Computed values

Ni3Si0.75Fe0.25 (#221), random solid solution; r2SCAN; mean absolute spin magnetic moment within Ni atomic spheres 0.33 μB; mean absolute spin magnetic moment within Fe atomic spheres 3.25 μB